Computed values

[r2SCAN+rVV10] (100) C12H8FeN10 surface in C2/m, no. 12, top layer H, then H, C, C, CH, N and C, from the bulk band edges: IP = 3.38 eV